formula & theory & remark & result \\
\hline
one Cl atom on free-standing single-layer 1H-WS$_2$ with an opposite-face S divacancy of minimal separation & r²SCAN+rVV10 & r2SCAN+rVV10 missed the one such barrier measured; bonds of the sheet break open & ΔE from the free atom to the saddle point for through-sheet diffusion 0.70 eV; transition-state energy for passing through the sheet, relative to ½ Cl$_2$ 1.99 eV; transmission transition-state energy referenced to the adsorbed atom on the undefected layer 1.49 eV \\
one Zr atom on an unsupported 1H-MoS$_2$ monolayer in which a single Mo is replaced with Re & r²SCAN+rVV10 & this method missed its lab check & energy at the top of the pass-through barrier, relative to the atom far from the sheet -1.60 eV; formation energy of the pass-through transition state, referenced to bulk Zr 4.36 eV; energy difference between the penetration transition state and an adatom on the pristine sheet, positive if the transition state is higher 1.36 eV \\
one P atom on free-standing monolayer 1H-MoS2 with O in place of one S of the upper face & RPBE-D3(0) on r²SCAN+rVV10 geometries & r2SCAN+rVV10 missed the one such barrier measured; bonds of the sheet break open; partly strain, at r2SCAN+rVV10's lattice constant & ΔE from the free atom to the saddle point for through-sheet diffusion 2.59 eV; transmission transition-state energy referenced to the adsorbed atom on the undefected layer 3.46 eV \\
single Cd atom on suspended single-layer InSe with one V_Se in the top face & rev-vdW-DF2 on r²SCAN+rVV10 geometries & the same calculation in r2SCAN+rVV10 missed its lab check & energy at the top of the pass-through barrier, relative to the atom far from the sheet 1.05 eV; energy difference between the penetration transition state and an adatom on the pristine sheet, positive if the transition state is higher 1.20 eV \\